Computed values

According to DFT-HSE06, Ca at the Zr position neighboring an O monovacancy in m-zirconium oxide (charge -1, spin 1/2, on the O site with 3 Zr at a mean 2.09 Å, about C1 symmetry, nucleus: Zr with 6 O at 2.04 to 2.26 Å, with the most spin) (remark: hardly checked against measurements for such a metal; much of the isotropic part may be the PAW potential's error; the isotropic part is numerically unsure by about 3 MHz; the orbital term is left out, and may be large; the isotropic part lacks core polarization) has a principal ⁹¹Zr hyperfine value (smallest in size) of -71.1 MHz, a principal ⁹¹Zr hyperfine value (middle in size) of -82.7 MHz and a principal ⁹¹Zr hyperfine value (largest in size) of -125 MHz.